DFT results

Q: What does DD-PBE0 give for an interstitial O2 molecule in amorphous InGaZnO4 (cooled at 3 K/ps) (remark: a learned potential made the glass; not checked against measurements, and a related check on crystals missed)?
A: The standard deviation over sites beside voids of the effective correlation energy U is 0.25 eV.

Task: estimate the r2SCAN+rVV10 result for an O atom (in HO2; bonded to O, and to 2 Zr of the surface) of reacted H2O2 (split into HO2 (on Zr) and H (on O)) on clean m-ZrO2(-111) (surface coverage 0.75 nm⁻²) (remark: other products may be lower).
Answer: bond length O-O 1.48 Å, shortest bond length O-Zr (to the surface) 2.22 Å, longest bond length O-Zr (to the surface) 2.60 Å and height above the adsorbate-free surface's top heavy atom 0.3 Å

Task: estimate the a collision-limit estimate on CCSD(T)//PBE0-D3(BJ) result for the gas-phase reaction [LaF3]2 → 2 LaF3 (remark: not checked against measurements).
Answer: log10 of an upper bound on the high-pressure rate constant in s⁻¹ (200 °C) -6.6, log10 of an upper bound on the high-pressure rate constant in s⁻¹ (300 °C) -2.2 and log10 of an upper bound on the high-pressure rate constant in s⁻¹ (400 °C) 0.9

Q: What does r2SCAN with HSE06 band edges + a polaron self-interaction correction give for Gd on Ta's site in B-Ta2O5 (C2/c) (remark: a charge may not be stable)?
A: The zero phonon line (electron capture at charge -1) is 3.57 eV, the relaxation energy (electron capture at charge -1) is 1.39 eV, the mean phonon energy (electron capture at charge -1) is 54 meV, the lower bound on the Huang Rhys factor (electron capture at charge -1) is 25.9, the classical barrier to nonradiative capture (electron capture at charge -1) is 0.85 eV and the emission width at 300 K (electron capture at charge -1) is 0.73 eV.

Q: What does r2SCAN+rVV10 give for the layered Ruddlesden-Popper perovskite Sr4Ti3O10 (I4/mmm film, (001) orientation, epitaxially clamped to SrRuO3) (remark: not checked against measurements)?
A: The calculated band gap is 2.3 eV.

Task: estimate the DFT-r2SCAN result for LuOs3B2 (P6/mmm, #191) (geometry optimized at the r²SCAN level).
Answer: product ρλ of resistivity and mean free path (constant mean free path, along a) 14.3 ×10⁻¹⁶ Ω m², product ρλ of resistivity and mean free path (constant mean free path, along c) 9.59 ×10⁻¹⁶ Ω m² and product ρλ of resistivity and mean free path (constant mean free path, from the conductivity's mean over directions) 12.3 ×10⁻¹⁶ Ω m²

Q: What does DFT-r2SCAN give for Al on the W site at the (114)[1-10] symmetric tilt grain boundary in C11b WSi2 (most favorable segregation site, 1 solute per 0.82 nm²)?
A: The shortest Al-Si distance from the solute is 2.52 Å, the shortest Al-W distance from the solute is 2.87 Å, the Bader charge of the Al solute is 2.02 e and the Voronoi volume of the Al solute is 14.9 Å³.

Q: What does transition-state theory on rev-vdW-DF2//r2SCAN+rVV10 give for the reaction HfCp(NMe2)3 → Hf(C5H5)(NMe2)2* + NMe2* (HfCp(NMe2)3 = (cyclopentadienyl)tris(dimethylamido)hafnium) at a full inhibitor layer of methanesulfonic acid (bound by MeSO3H → CH3SO3* + ½ H2; 5.7 per nm²) on bare Ru(0001) (1.57 nm² cell, gas at 10 Pa) (remark: not checked against measurements; a structure isn't fully relaxed; an inhibitor lifts off the surface, over an unknown barrier; from a constrained structure, not a true saddle; includes a rearrangement of the surface; its electronic state is in doubt; the inhibitors move aside, over an unknown barrier; with estimated vibrations)?
A: The log10 of the rate constant of the reaction from the adsorbed state in s⁻¹ (250 °C) is -32.2.